Computed values

reduced-density amorphous InGaZnO<sub>4</sub> (ρ = 4.75 g cm⁻³), In atom (with a share of the trapped electrons; neighbours O at 2.06, 2.08 and 2.15 Å; nearest metal In at 2.77 Å; 2.06 Å from the defect) at an O vacancy holding one H (charge -1; as H on metal; the missing O was bonded to 2 In and 1 Zn; nearest metals In at 2.1 Å, In at 2.1 Å, Zn at 2.2 Å, Zn at 2.7 Å and Zn at 3.6 Å) by HSE06 on r²SCAN geometries (remark: such values missed their lab check, which had only other elements; a learned potential made the glass; metals trap two of the electrons, and in HSE06 such forms are almost never as stable as charge +1) -> indium-115 quadrupolar coupling C_Q -257 MHz, asymmetry parameter of the nuclear quadrupole interaction 0.45